First-principles data

chalcopyrite TlAgTe2 / r²SCAN / centre of the filled Ag d states -4.01 eV